TiN (Fm-3m), free-standing 0.59 nm diameter [100] nanowire, 12 atoms per repeat, as Ti6N6 by r²SCAN → DOS at E_F 0.489 states/(eV atom)
aluminum (Al) (Fm-3m), freestanding 2.99-nm-thick (100)-oriented thin film, 15 monolayers by PBEsol on rescaled r2SCAN geometries → DOS at E_F 0.392 states/(eV atom)
molybdenum disilicide (MoSi₂) (I4/mmm), freestanding 1.17-nm-thick (001)-oriented thin film, 9 atomic planes, both surfaces ending in Si 1.29 Å above the adjacent Mo plane as cut by PBEsol + non-self-consistent spin-orbit coupling on rescaled r2SCAN geometries → DOS at E_F 0.198 states/(eV atom)
tungsten disilicide (WSi₂) (I4/mmm), free-standing wire, 1.26 nm across and running along [110],, 42 atoms per unit cell, composition W₁₄Si₂₈ by PBEsol + non-self-consistent spin-orbit coupling on rescaled r2SCAN geometries (remark: functionals differ widely on its moments; its moments gain little, and may vanish with more k-points) → DOS at E_F 0.472 states/(eV atom)
ruthenium (Ru) (P6₃/mmc), freestanding 0.27-nm-thick (11-20)-oriented thin film, 2 monolayers by r²SCAN (remark: magnetic here, unlike the bulk, perhaps spuriously; functionals differ widely on its moments) → DOS at E_F 1.06 states/(eV atom)
nickel monosilicide (NiSi) (Pnma), freestanding 0.67-nm-thick (010)-oriented thin film, 4 atomic layers thick, top surface covered by an ordered hydrogen overlayer at 3.5 atoms nm⁻² by PBEsol on rescaled r2SCAN geometries → Fermi-level DOS normalized per conductor atom 0.338 states/(eV atom)
titanium disilicide (TiSi₂) (Cmcm), random vacancies on the Si sublattice, Si-site fraction 9%, overall site fraction 6.1/100 by GGA-PBEsol → DOS at E_F 0.40 states/(eV atom)
zirconium trialuminide (Al₃Zr) (I4/mmm), random vacancies on the Zr sublattice, Al3Zr-type structure, defects on 12% of Zr positions, 2.9 per 100 lattice sites overall by r2SCAN on PBEsol geometries → DOS at E_F 0.26 states/(eV atom)
zirconium nitride (ZrN) (Fm-3m), freestanding 0.69-nm-thick (100)-oriented thin film, 3 monolayers by r²SCAN → DOS at E_F 0.329 states/(eV atom)
copper dialuminide (CuAl₂) (I4/mcm), freestanding 0.5-nm-thick (100)-oriented thin film, 5 atomic planes thick, aluminum outermost on each side, initially 1.09 Å from the aluminum plane beneath by RPBE on rescaled r2SCAN geometries → DOS at E_F 0.548 states/(eV atom)
niobium (Nb) (Im-3m), freestanding 3.05-nm-thick (110)-oriented thin film, 13 monolayers by PBEsol + non-self-consistent spin-orbit coupling on rescaled r2SCAN geometries → DOS at E_F 1.40 states/(eV atom)
platinum silicide (PtSi) (Pnma), free-standing wire, 1.03 nm across and running along [010],, 20 atoms per unit cell, composition Pt₁₀Si₁₀ by RPBE on rescaled r2SCAN geometries → DOS at E_F 0.448 states/(eV atom)